NaSr2SbO [P4/mmm, #123] was studied in DFT (r2SCAN), where its magnetization M equals 0.00 μB/atom.
Within DFT (r2SCAN), BaPt2Al2 [P4/nmm, #129] is found to have an energy width of the hyperbolic regime of 0.00 eV, a C* of 9, a perceptual lightness L* of 83, a CIELAB a* of 0.00, a CIELAB yellow-blue coordinate b* of 9 and a minimum principal-axis plasma energy ħω_p,min of 3.07 eV.
Within DFT (r2SCAN), Rb2Ba2CeO5 [C2, #5] is found to have a mean atomic volume of 20.3 Å³ per atom.
T2-MgAl2C2 [P-3m1, #164] was studied in DFT (r2SCAN), where its heavier-carrier mean m* equals 0.64 m_0.
Within DFT (r2SCAN), Pr2MgAu5Hg2 [R-3m, #166] is found to have a mean atomic volume of 22.3 Å³ per atom.
Within r²SCAN+rVV10, CsNbB2O6 [Pmn21, #31] is found to have a calculated min. direct gap of 3.93 eV.
Within r²SCAN+rVV10, Ag2ZnGeS4 [Pmn21] is found to have a mean atomic volume of 21.1 Å³ per atom.
Within DFT (r2SCAN), Sn12As2P7 [P3m1, #156] is found to have an energy width of the hyperbolic regime of 0.00 eV, a C* of 2, a perceptual lightness L* of 87, a CIELAB a* of 0.00, a CIELAB yellow-blue coordinate b* of -2 and a minimum principal-axis plasma energy ħω_p,min of 3.72 eV.
PtAsS [P-6m2, #187] was studied in r²SCAN, for the best-conducting or the mean polarisation, where its Epl of the lowest plasmon mode (best-conducting or average polarization) equals 0.94 eV.
Within PBEsol, with the gap widened to HSE06's, RbBiS2 [R-3m, #166] is found to have an ion-clamped dielectric constant (Eg increased to the HSE06 value) of 6.9 and a total (electronic + ionic) dielectric constant with the gap shifted to that of HSE06 of 36.5.
Within r²SCAN+rVV10, antifluorite Na2Te is found to have an EB of the lowest-lying exciton with ionic screening included of 0.0983 eV, a lowest-exciton radius r_exc including lattice polarization of 12.5 angstrom, a ħω_ph at 90% of cumulative ionic screening of 24 meV, a relative reduction in the lowest exciton's binding energy due to phonon screening of 38 % and a binding energy of the direct exciton normalized to the energy of the highest-lying polar phonon modes of 4.17.
Within r²SCAN+rVV10, LaPd2Ga3 [P6/mmm, #191] is found to have an enthalpy of formation of -0.81 eV per atom.
HgPb3Sn2 [P-62m] was studied in DFT (r2SCAN), where its ρ equals 10.14 g/cm³, its signed distance to the hull of all other phases (positive above) equals 123 meV atom⁻¹, its energy of cohesion equals 2.45 eV per atom and its DOS at EF equals 0.56 per eV per atom.
Within hybrid DFT (HSE06), SiCN [Pbcn, #60] is found to have a calculated min. direct gap of 1.88 eV.
Within hybrid DFT (HSE06), K5InB6O12 [C2, #5] is found to have a calculated electronic band gap of 4.22 eV.
Within DFT (r2SCAN), Cr3Ti2CN4 [R-3m] is found to have a calculated electronic band gap of 0.00 eV.